According to r2SCAN, the (101̄0) V₂SiC surface in P6₃/mmc, hexagonal has an E_vac − EF of 4.10 eV.

According to r2SCAN, the (001) surface of TiVP in Pnma has an E_vac − EF of 4.12 eV.